## zinc-blende Ge0.5Si0.5, substitutional hafnium impurity at the silicon site, ordered host, defect in charge state 0
PBEsol results
remark: from a small supercell, whose images affect the defect strongly
Hf–Ge distance to the 4 nearest Ge neighbors: 2.58 Å
stretching force constant between hafnium and each of its 4 nearest germanium atoms: 8.8 eV/Å²